Simulation summary

At the PBEsol ΔSCF on r2SCAN geometries level, the Cl–Ga complex (Cl_C–Ga_Si) in 4H-carborundum (4H polytype, charge +2, on the C site with 4 Si at 1.89 Å and the Si site with 4 C at 1.89 to 1.90 Å, atom: Cl with 3 Si at 2.25 to 2.32 Å and 1 Ga at 2.37 Å, part of the defect) (remark: such values missed their lab check, which had only other elements) shows a Cl 2p core-level shift with respect to Cl_C in the +3 charge state of -0.52 eV.